DFT results

Calculations on a two-dimensional structure of HAlSO with PBEsol (remark: doubtful: the cell and its end members may not have kept one structure) yield an E_mix (reference: HAlO2 and HAlS2 sheets of the same type) of -6.064 meV/atom.

Calculations on a two-dimensional structure of H2Al2SO3 with r2SCAN+D3(BJ)-ATM (remark: doubtful: the cell and its end members may not have kept one structure) yield an E_mix (reference: HAlO2 and HAlS2 sheets of the same type) of 25.27 meV/atom.

With PBEsol, we obtain for a two-dimensional structure of H2Al2S3O (remark: doubtful: the cell and its end members may not have kept one structure) an E_mix (reference: HAlO2 and HAlS2 sheets of the same type) of 124.3 meV/atom.